* bare (111) face of copper, reaction HCOOH → O2CH* + H* (by O-H scission), 0.88 nm² supercell, gas pressure 10 Pa: transition-state theory on r2SCAN+rVV10 (remark: this method missed its lab check on sticking probabilities) Arrhenius activation energy of the reaction from the adsorbed state (250 °C) 0.42 eV, log10 of the prefactor of the reaction from the adsorbed state in s⁻¹ (250 °C) 12.9, log10 of the rate constant of the reaction from the adsorbed state in s⁻¹ (250 °C) 8.8, log10 of the reverse rate constant in s⁻¹ (250 °C) 3.2, log10 of the reaction probability per collision (250 °C) -2.2